First-principles data

K2SiOTe2 (P21) by DFT (r2SCAN) -> density 3.26 g/cc, energy above the convex hull of competing phases 35 meV per atom, cohesive energy of the solid 3.76 eV atom⁻¹
B2 ThTe by DFT-PBEsol -> ω$_{ln}$ including spin–orbit interaction 12.2 meV, λ⟨ω²⟩ with SOC 18 meV²
AgAuGa2Te4 (I-4) by DFT (r2SCAN) -> ΔE$_f$ -0.30 eV atom⁻¹
K$_5$BP$_2$Cl$_2$ (Cmmm, No. 65) by hybrid DFT (HSE06) -> calculated band-gap energy 2.25 eV